Computed values

Formula	System	Theory	Remark	Result
non-crystalline In–Ga–Zn oxide with [In]:[Ga]:[Zn] = 1:1:2	In atom (neighbours O at 2.07, 2.12, 2.12, 2.18 and 2.18 Å; nearest metal Zn at 2.91 Å; 4.66 Å from the defect) at an O vacancy with one H 3.4 Å away (charge 0; as H on metal; the missing O was bonded to 1 Ga and 3 Zn; the metals nearest to the vacant site are Zn at 1.8 Å, Ga at 1.8 Å, Zn at 2.9 Å, Zn at 3.4 Å and Zn at 3.4 Å)	r²SCAN	a learned potential made the glass; this form is never the stable one in HSE06	s-projected atomic spin population (PAW sphere) 0.002 electrons; p-projected spin density integrated over the atomic PAW sphere 0.001 electrons; n_d↑ − n_d↓ in the atom's PAW sphere 0.001 electrons
amorphous InGaZnO4 quenched at 3 K/ps	Ga atom (neighbours O at 1.85, 1.92 and 1.94 Å; nearest metal Ga at 2.99 Å; 3.69 Å from the defect) with the most spin in its sphere at an O vacancy holding one H (charge 0; as H on metal; the missing O was bonded to 1 In and 2 Ga; nearest metals Ga at 1.8 Å, Ga at 2.2 Å, In at 2.4 Å, In at 3.2 Å and In at 3.7 Å)	HSE06 on r²SCAN geometries	a learned potential made the glass; it may ionize in a larger cell; this form is never the stable one in HSE06	s-projected atomic spin population (PAW sphere) 0.210 electrons; p-projected spin density integrated over the atomic PAW sphere 0.106 electrons; n_d↑ − n_d↓ in the atom's PAW sphere 0.004 electrons
non-crystalline In–Ga–Zn oxide with [In]:[Ga]:[Zn] = 4:2:3	O atom (neighbours In at 2.06 Å (which has 3 O), In at 2.15 Å (6 O), In at 2.18 Å (5 O), In at 2.23 Å (5 O); 4.28 Å from the defect) at an O vacancy holding one H (charge 0; as H on metal; the missing O was bonded to 2 In and 1 Zn; nearest metals Zn at 1.8 Å, In at 1.8 Å, In at 3.3 Å, Ga at 3.5 Å and In at 3.5 Å)	LAK on r²SCAN geometries	a learned potential made the glass; it may ionize in a larger cell; this form is never the stable one in HSE06	s-projected atomic spin population (PAW sphere) 0.009 electrons; p-projected spin density integrated over the atomic PAW sphere 0.063 electrons
indium zinc oxide (amorphous, 1 In per 1 Zn)	H atom (neighbours Zn at 1.68 Å (which has 3 O), In at 2.04 Å (5 O); nearest O at 2.72 and 2.87 Å) at an O vacancy holding one H (charge 0; as H on metal; the missing O was bonded to 2 In and 1 Zn; nearest metals Zn at 1.9 Å, In at 2.1 Å, In at 2.9 Å, In at 3.2 Å and In at 3.4 Å)	r²SCAN	a learned potential made the glass; it may ionize in a larger cell; this form is never the stable one in HSE06	s-projected atomic spin population (PAW sphere) 0.014 electrons
gallium zinc oxide (amorphous, 1 Ga per 2 Zn)	O atom (neighbours Ga at 1.88 Å (which has 3 O), Zn at 1.93 Å (4 O), Zn at 2.00 Å (5 O), Zn at 2.09 Å (4 O); 2.92 Å from the defect) at an O vacancy holding one H (charge 0; as H on metal; the missing O was bonded to 1 Ga and 2 Zn; nearest metals Zn at 1.7 Å, Ga at 1.9 Å, Zn at 2.3 Å, Zn at 3.2 Å and Zn at 3.4 Å)	LAK on r²SCAN geometries	a learned potential made the glass; it may ionize in a larger cell; this form is never the stable one in HSE06	s-projected atomic spin population (PAW sphere) 0.007 electrons; p-projected spin density integrated over the atomic PAW sphere 0.048 electrons
non-crystalline In–Ga–Zn oxide with [In]:[Ga]:[Zn] = 1:3:6	In atom (neighbours O at 2.08, 2.21, 2.25, 2.26 and 2.53 Å; nearest metal Zn at 2.81 Å; 1.16 Å from the defect) with the most spin in its sphere at an O vacancy with one H 2.8 Å away (charge 0; as H on metal; the missing O was bonded to 2 In, 1 Ga and 1 Zn; the metals nearest to the vacant site are In at 1.2 Å, Zn at 1.9 Å, Ga at 2.5 Å, In at 3.2 Å and Zn at 3.4 Å)	r²SCAN	a learned potential made the glass; it may ionize in a larger cell; this form is never the stable one in HSE06	s-projected atomic spin population (PAW sphere) 0.130 electrons; p-projected spin density integrated over the atomic PAW sphere 0.061 electrons; n_d↑ − n_d↓ in the atom's PAW sphere 0.004 electrons
indium gallium oxide (amorphous, 2 In per 1 Ga)	O atom (neighbours Ga at 1.87 Å (which has 3 O), In at 2.14 Å (5 O), In at 2.25 Å (5 O), In at 2.33 Å (6 O); 2.59 Å from the defect) at an O vacancy (charge +1; the missing O was bonded to 2 In and 1 Ga; nearest metals Ga at 1.8 Å, In at 2.1 Å, In at 2.3 Å, In at 3.2 Å and Ga at 3.3 Å)	LAK on r²SCAN geometries	a learned potential made the glass; the structure isn't a minimum in HSE06; it may ionize in a larger cell; this form is never the stable one in HSE06	s-projected atomic spin population (PAW sphere) 0.007 electrons; p-projected spin density integrated over the atomic PAW sphere 0.052 electrons
amorphous In-Ga-Zn oxide (In:Ga:Zn = 1:4:1)	O atom (neighbours Ga at 1.98 Å (which has 6 O), Ga at 1.99 Å (4 O), In at 2.12 Å (4 O), In at 2.20 Å (5 O); 2.56 Å from the defect) at an O vacancy holding one H (charge 0; as H on metal; the missing O was bonded to 1 In and 2 Ga; nearest metals Ga at 1.7 Å, Ga at 2.1 Å, In at 3.0 Å, Ga at 3.2 Å and Ga at 3.3 Å)	r²SCAN	a learned potential made the glass; it may ionize in a larger cell; this form is never the stable one in HSE06	s-projected atomic spin population (PAW sphere) 0.011 electrons; p-projected spin density integrated over the atomic PAW sphere 0.065 electrons